Computed values

We ran r2SCAN+SOC on the V_Ta^0 defect (6-fold site) in trigonal TaMoN2 (space group P3) (36-atom host supercell, chemical potentials taken from the elemental phases) (remark: doubtful: it includes the strain energy of another functional's geometry) and found that its E_f is 1.0 eV.